Simulation summary

Formula & Symmetry & System & Functional & Remark & Result \\
\hline
Al2SbAs & P-4m2, no. 115 & palladium on the aluminum site (PdAl), chemically ordered alloy & DD-RSH-CAM & spin-orbit coupling matters here, and is left out; less sure for a partly filled d or f shell & transition level above valence band (+1/0) 0.29 eV; transition level below conduction band (+1/0) 1.13 eV; transition level above valence band (0/-1) 0.78 eV; transition level below conduction band (0/-1) 0.64 eV \\
the gas-phase protolysis ReCl5 + (CH3)3CNH2 → Re((CH3)3CNH)Cl4 + HCl & - & - & ωB97X-D3(BJ) & - & Re-N distance (new bond in the first product) 1.84 Å; Re-N Mayer bond order (new bond in the first product) 1.45; Hirshfeld charge on the Re in the first product 0.49 e; H-Cl distance (new bond in the second product) 1.28 Å; H-Cl Mayer bond order (new bond in the second product) 0.99 \\
c-Si & - & tellurium–platinum complex (TeSi–PtSi), M_tot = 1 μ_B at q = +1, M_tot = 0 μ_B at q = 0 & HISS & the spin is unsure; this method missed its lab check & transition level above valence band (+1/0) 0.79 eV; transition level below conduction band (+1/0) 0.63 eV \\
sphalerite-type Al0.75Sc0.25N with As on 4.17% of the anion positions & - & zero pressure, one Al36Sc12N46As2 SQS & r2SCAN+rVV10 & - & effective coordination number of As 4.0; mean bond length of As 2.316 Å \\